Simulation summary

a-InGaZnO4 functionalized with OH at 6.9 groups/nm², O atom (in C10H14InO4; bonded to C and In; accepting an H bond from O; one of 4 alike) of the adsorbed product of the step O-H* + In(acac)3 → O-In(acac)2* + Hacac, surface coverage 0.86 nm⁻² by HSE06 ΔSCF on r2SCAN+rVV10 geometries (remark: not checked against measurements; one small patch, and a learned potential made the glass; the surface is metastable, as it has a lower form; the product may have lower forms) => core-level O 1s binding-energy shift (relative to O bonded to C and In in gaseous In(acac)3) -0.29 eV